clean Ru(0001), reaction CoCp2 → C10H9Co* + H* (by C-H scission; CoCp2 = bis(cyclopentadienyl)cobalt) at a full inhibitor layer of bis(dimethylamino)dimethylsilane (bound by SiMe2(NMe2)2 → SiC6H17N2* + ½ H2; 1.9 per nm²), 1.57 nm² cell | r²SCAN+rVV10 (remark: the inhibitors move aside, over an unknown barrier) | Bader charge of the reacting Ru atom at the transition state 0.09 e | Bader charge of the reacting C atom at the transition state -0.28 e | Bader charge of the reacting H atom at the transition state -0.04 e